Computed values

MACE-MPA-0 (machine-learned potential) predicts that SnHfS<sub>3</sub> (010) (No. 62) (7.4 Å thick film) has a surface energy of 0.47 J/m^2.
non-SCC DFTB (tight binding) predicts that disilicon carbide (001) (No. 227) (6.1 Å thick film) has a surface energy of 0.47 J/m^2.
PET-OMat-S (machine-learned potential) gives TiMoC (11-20) (No. 156) (7.5 Å thick film) a surface energy of 3.03 J/m^2.
DFT-PBE predicts that In<sub>2</sub>CO (11-20) (No. 160) (7.4 Å thick film) has a surface energy of 0.87 J/m^2.